Computed values

compound & system & theory & remark & gas-phase electronic contribution to the activation free energy at 25 °C [kJ/mol] & solvation contribution to the Gibbs free energy of activation (implicit solvent, 25 °C) [kJ/mol] & ZPE correction to the activation free energy at 25 °C [kJ/mol] & thermal contribution to the activation enthalpy (excluding zero-point energy) at 25 °C [kJ/mol] & activation entropy term −TΔS‡ at 25 °C [kJ/mol] \\
\hline
Si-O bond scission in Si(CH$_{3}$)$_{2}$(OH)-OSiH$_{3}$ (low-k SiCOH cluster model) by aqueous OH⁻ in the presence of N(CH$_{3}$)$_{4}$⁺ & 3 additional explicit water molecules, 1 M preassociated etchant, associative pathway & ωB97M-V/SMD//B3LYP-D4 & this method missed its lab check & 30.6 & 29.9 & -2.4 & -3.1 & 7.0 \\